Computed values

| compound | case | theory | remark | reaction enthalpy at 298 K [eV] |
|---|---|---|---|---|
| reaction Ru(C2H5)Cp(CO)2(g) + 5/2 N2H4(g) → Ru(s) + C2H4(g) + 5 HCN(g) + 2 CO(g) + 11/2 H2(g) | - | ωB97M-V with measured sublimation enthalpies | this method missed its lab check | 5.12 |
| reaction Mo(N(CH3)2)4(g) + 0.3429 CH3CH2I(g) + 4/5 H2(g) → Mo(s) + 24/7 HN(CH3)2(g) + 0.3429 CH2CHI(g) + 2/7 C2H6(g) + 4/7 HCN(g) | - | CCSD(T) with measured sublimation enthalpies | - | -0.96 |
| the reaction Rh(EtCp)(chd)(g) + 35/2 H2(g) → Rh(s) + 13 CH4(g) | chd: 1,3-cyclohexadiene | ωB97M-V with measured sublimation enthalpies | this method missed its lab check | -13.00 |
| gas-to-solid reaction forming one Ir(s) from IrF$_6$(g) and 3/2 SiH$_4$(g), with 3/2 SiF$_4$(g) and 3 H$_2$(g) as by-products | - | ωB97M-V with measured sublimation enthalpies | this method missed its lab check | -15.55 |
| reaction 1/2 [NiCl2]2(g) + 8 SiH2Cl2(g) → NiSi2(s) + 6 SiHCl3(g) + 5 H2(g) | - | ωB97M(2) with measured sublimation enthalpies and rev-vdW-DF2's formation energy of the solid | the same calculation in ωB97M-V missed its lab check | -3.59 |